First-principles data

According to transition-state theory on PBEsol, a single Sn adatom at an A step (with a square microfacet) of Ti(0001) (remark: the same calculation in r2SCAN+rVV10 missed its lab check on barriers) has a rate per path of descending the step by a hop (25 °C) of 1.5e-06 s⁻¹, a rate per path of descending the step by a hop (100 °C) of 0.0073 s⁻¹, a rate per path of descending the step by a hop (250 °C) of 120 s⁻¹ and a rate per path of descending the step by a hop (400 °C) of 26000 s⁻¹. At the transition-state theory on PBEsol with r2SCAN+rVV10's prefactor level, an individual Pd adatom at the Au(111) B-step with triangular microfacets (remark: the same calculation in r2SCAN+rVV10 missed its lab check on barriers) shows a rate per path of descending the step by a hop (25 °C) of 20 s⁻¹, a rate per path of descending the step by a hop (100 °C) of 3400 s⁻¹, a rate per path of descending the step by a hop (250 °C) of 1.2e+06 s⁻¹ and a rate per path of descending the step by a hop (400 °C) of 3e+07 s⁻¹.